First-principles data

| formula | space group | case | method | remark | result | measured |
|---|---|---|---|---|---|---|
| (100)-oriented Fe4NiPt4 surface | I4/mmm, no. 139 | 4.0 Å thick | PBEsol+SOC | - | net moment 1.55 μB/atom | - |
| Nb2CN | P3m1 | (11-20) surface, 7.7 Å film | HSE06 hybrid DFT | doubtful: it includes the strain energy of another functional's geometry | surface energy 2.74 J/m2 | - |
| (100)-oriented CePtSi surface | I41md, no. 109 | 6.1 Å thick | DFT (PBEsol) | - | surface energy 1.66 J/m2 | - |
| (110)-oriented Ir7Rh3 surface | C2/m, no. 12 | 11.0 Å thick | HSE06 hybrid DFT | - | density of states within about 0.2 eV of the Fermi level 0.884 states/eV per atom | - |
| Al4As6GaIn | Cm, no. 8 | neutral arsenic-site vacancy (V_As) (site 6 of 6), vs. pure elements, 36 atoms/cell | vdW-DF-C09 | doubtful: it includes the strain energy of another functional's geometry | defect formation energy 2.85 eV | - |
| AsCoO4 | C2/m, no. 12 | nanosheet, thickness 1 layer | rVV10 | - | theoretical band gap 1.27 eV | - |
| Nb4O5 | P42/nmc | Mg substituting for Nb, 1 in 16 | HSE03 | - | density of states within about 0.4 eV of the Fermi level 0.204 states/eV per atom | - |
| beta-PbO | Pbcm | Si substituting for Pb, 1 in 16 | rev-vdW-DF2 | - | theoretical widest gap near the Fermi level 1.225 eV; theoretical gap between filled and empty levels 0.747 eV | undoped PbO (massicot (β), Pbcm): band gap 2.8 eV (approximate value) |
| CrHf4N3 | P63/mmc, no. 194 | nitrogen-site carbon (C_N) (site 2 of 2), doped with 16.7% carbon | DFT (PBEsol) | doubtful | net spin moment of the cell 4.148 μB | - |
| MnPd4Pt | C2/m | - | PET-OMat-S (machine-learned potential) | not the ground state | shear modulus (Hill average) 51.13 GPa; Young's modulus (Hill average) 134.2 GPa; highest zone-centre vibration of the computed cell 210.6 cm⁻¹; energy of mixing from MnPt5 and MnPd5 in the C2/m structure -12.91 meV/atom; Poisson's ratio (Hill average) 0.312; longitudinal speed of sound in a polycrystal 3.896 km/s | - |
| InSb2Te4 | R-3m, no. 166 | nanosheet, 2L | r2SCAN+D3(BJ) | - | work function 4.59 eV | - |
| HfNbPd | P4/nmm, no. 129 | - | DFT (PBEsol) | - | energy of formation -0.44 eV/atom | - |
| B4NiZr | Cmmm, no. 65 | nickel-site platinum (Pt_Ni), 1/4 substitution | r2SCAN+rVV10 | - | density of states within about 0.4 eV of the Fermi level 0.280 states/eV per atom | - |
| (010)-oriented Ag2AsSe3 surface | Imm2, no. 44 | 12.0 Å thick | DFT-LDA | - | density of states within about 0.2 eV of the Fermi level 0.444 states/eV per atom | - |
| CsK2Pt2RbTe4 | C2, no. 5 | - | PET-OMat-S (machine-learned potential) | - | energy of formation -0.82 eV/atom | - |
| Co3W | Pmmn, no. 59 | - | HSE06 hybrid DFT | - | theoretical band gap 0.00 eV | - |
| AlCoS7Y3 | P63, no. 173 | neutral aluminum antisite on the yttrium site (Al_Y), 24-atom supercell | DFT (PBEsol) | - | net spin moment of the cell 2 μB; largest spin moment on one atom 1.139 μB | - |
| (110)-oriented AlZn3Zr4 surface | P4/mmm, no. 123 | 4.3 Å thick | optPBE-vdW | - | density of states within about 0.2 eV of the Fermi level 1.353 states/eV per atom | - |
| CaNb3O6 | Immm | Zr substituting for Nb (6-fold site), 1 in 12 | DFT (PBEsol) | - | density of states within about 0.4 eV of the Fermi level 0.367 states/eV per atom | - |
| AsSi | - | neutral silicon-site vacancy (V_Si) (site 3 of 3) in a sheet, 36-atom supercell | WC | - | electron affinity 4.61 eV | - |
| HfTe2 | P63mc, no. 186 | - | HSE06+D3(BJ) | doubtful | density of states within about 0.4 eV of the Fermi level 0.129 states/eV per atom | - |
| In3GaS4Te2 | Cm | - | DFT (PBEsol) | - | density of states within about 0.4 eV of the Fermi level 0.091 states/eV per atom | - |
| MgTi2C | R-3m | (11-20) surface, 4.6 Å film | r2SCAN meta-GGA | - | work function 3.34 eV | - |
| Zr6CuTe2 | P-62m | (10-10) surface, 13.1 Å film | DFT (PBEsol) | - | density of states within about 0.2 eV of the Fermi level 1.185 states/eV per atom | - |